First-principles data

Task: estimate the DFT-r2SCAN result for an O atom (bonded to 2 In and 1 Ga; 3.69 Å from the defect) at interstitial H (charge -1; as a hydroxyl; nearest metals Zn at 2.4 Å, Zn at 2.6 Å, In at 2.8 Å, Zn at 3.2 Å and In at 3.3 Å) in underdense amorphous InGaZnO4 of density 5.53 g/cm³ (remark: such values missed their lab check; a learned potential made the glass; metals trap two of the electrons, and in HSE06 such forms are almost never as stable as charge +1).
Answer: NQCC C_Q for ¹⁷O 5.66 MHz and electric-field-gradient (EFG) asymmetry η 0.14